1. A-lanthanum(III) oxide, Zn_La defect, charge -2, spin 1/2, about Cs symmetry, nucleus: La with 7 O at 2.38 to 2.82 Å, 3.73 Å from the atom with the most spin, mean of 3 alike: DD-PBE0 on HSE06 geometries (remark: this charge is never the stable one; the isotropic part lacks core polarization) ¹³⁹La isotropic hyperfine coupling constant 34.0 MHz, anisotropic HF constant b of ¹³⁹La (defined by A∥ = a + 2b) 5.00 MHz